Within HSE06, TlInTe2 [I-4m2] is found to have a calculated lowest direct band-gap energy E_dir of 1.369 eV.
HfZrTiSe6 [P312, trigonal] (at 1 GPa) was studied in HSE06+D3(BJ), where its calculated lowest direct band-gap energy E_dir equals 1.113 eV.
Within HSE06, CdZn3Ge2O8 [R-3m, rhombohedral] is found to have a calculated lowest direct band-gap energy E_dir of 2.952 eV.
Within LDA, AlGaZnO4 [R3m] is found to have a calculated lowest direct band-gap energy E_dir of 2.089 eV.